Crystal  Space group  Functional  Mean atoms-in-molecules (AIM) basin volume for Ca [Å³]  Mean atoms-in-molecules (AIM) basin volume for Zn [Å³]  Mean atoms-in-molecules (AIM) basin volume for Mn [Å³]  Mean atoms-in-molecules (AIM) basin volume for F [Å³]
CaZn2MnF8  I-4  r2SCAN+U  10.9  9.5  9.8  13.1